Calculated properties

crystal, symmetry, theory, result
CrVMoO6, P4_2nm, r²SCAN+U, mean Bader charge (Cr) 1.94 e; mean Bader charge (V) 2.24 e; mean Bader charge (Mo) 2.69 e; mean Bader charge (O) -1.15 e
Ti5MnFe4, P4/mmm, DFT (r2SCAN), colour CIELAB (L*) 81; colour CIELAB (a*) 1; colour CIELAB (b*) 0.00; colour CIELAB (C*) 1
La6AgIn2, P-62m, DFT (r2SCAN), nearest neighbours (La–Ag) 3.14 Å; nearest neighbours (La–In) 3.46 Å
TiHSeBr, R3m, r²SCAN+rVV10, electron density of states mass 5.1 m_e; effective density of conduction states at 300 K 2.9e+20 per cm³; distance to the next conduction band 0.29 eV; hole mass 0.97 m_e; hole density of states mass 3.0 m_e; effective density of valence states at 300 K 1.3e+20 per cm³
Ag2(PF6)F2, P-3m1, DFT (r2SCAN), "electrons per atom (filled shells, Ag 4d) 9.6; band centre from the Fermi level (filled shells, Ag 4d) -1.99 eV; electrons per atom (filled shells, P 3p) 0.8; band centre from the Fermi level (filled shells, P 3p) -8.23 eV; electrons per atom (filled shells, F 2p) 5.6; band centre from the Fermi level (filled shells, F 2p) -4.49 eV"
MgCN2, Pnma, DFT (r2SCAN), volume 10.6 Å³ per atom
Y3RuIn3Sn2, P-62m, DFT (r2SCAN), formation energy -0.67 eV per atom
Rh8Ir2Pt, C2/m, DFT (r2SCAN), width of hyperbolic range 0.00 eV; mean interband ε2 from 800 to 2500 nm 72
Au6Zn8Ge, R-3, DFT (r2SCAN), interband ε2 (0.5 eV) 120; interband ε2 (0.75 eV) 56; interband ε2 (1 eV) 38; interband ε2 (1.25 eV) 34; interband ε2 (1.5 eV) 34; interband ε2 (2 eV) 20
Hg2V3Cl8, C2/m, r²SCAN+U+rVV10, magnetisation 0.23 T; spin polarisation at Fermi level 71 %
BaSrPtSi, R3m, r²SCAN+rVV10, mean Bader basin volume (Ba) 41.1 Å³; mean Bader basin volume (Sr) 40.5 Å³; mean Bader basin volume (Pt) 31.1 Å³; mean Bader basin volume (Si) 23.5 Å³
Sr3SeO6, P2_1/c, r²SCAN + SOC, r2SCAN gap with the coupling 3.49 eV